Relaxed structures from a DFT study of the gas-phase protolysis MnCp2 + CH3OH → Mn(CH3O)Cp + CpH

They can include metastable forms and fragments. Learned potentials proposed many of the starting structures.

A free molecule (6 C, 8 H, 1 Mn and 1 O atoms, sextet), relaxed in ωB97X-D3(BJ):
16
pbc="F F F"
Mn -0.308 0.205 -0.104
C -2.553 1.948 0.985
H -3.44 2.413 0.513
H -2.924 1.287 1.794
H -1.973 2.763 1.464
O -1.804 1.253 0.036
C 2.019 -0.014 -0.404
H 2.687 0.847 -0.35
C 1.393 -0.515 -1.58
H 1.494 -0.103 -2.585
C 0.629 -1.661 -1.219
H 0.044 -2.281 -1.898
C 0.783 -1.869 0.181
H 0.337 -2.677 0.762
C 1.641 -0.85 0.686
H 1.974 -0.746 1.72

The products' complex (11 C, 14 H, 1 Mn and 1 O atoms, sextet), relaxed in ωB97X-D3(BJ):
27
pbc="F F F"
Mn 0.105 -0.225 0.252
C -0.075 -2.222 1.716
H -0.332 -2.132 2.772
C -0.999 -2.323 0.637
H -2.086 -2.37 0.725
C -0.251 -2.406 -0.573
H -0.664 -2.545 -1.574
C 1.133 -2.336 -0.24
H 1.966 -2.396 -0.943
C 1.236 -2.23 1.176
H 2.164 -2.148 1.745
C -0.482 2.534 -1.267
H -0.681 3.485 -1.794
C -1.714 1.683 -1.164
H -2.63 1.991 -0.655
C -1.508 0.5 -1.794
H -2.228 -0.314 -1.899
C -0.129 0.487 -2.34
H 0.31 -0.338 -2.905
C 0.473 1.661 -2.03
H 1.493 1.952 -2.288
C 1.007 1.379 2.571
H 0.261 1.827 3.259
H 1.916 2.013 2.623
H 1.28 0.389 2.99
O 0.518 1.306 1.266
H -0.082 2.777 -0.264
